* a free-standing (001) film of 6 cation layers cut from θ (C2/m) Al2O3, indexed on a 11.8 × 2.9 × 5.6 Å cell, 2×1 cell, with 5 H2O taken up on each face per 34 Å² cell: r²SCAN+rVV10 (remark: not checked against measurements) surface stress along the cell's 5.81 Å edge (positive if tensile) -1.03 N/m, surface stress perpendicular to the cell's 5.81 Å edge (positive if tensile) 0.38 N/m, magnitude of the shear surface stress along the cell's 5.81 Å edge 0.48 N/m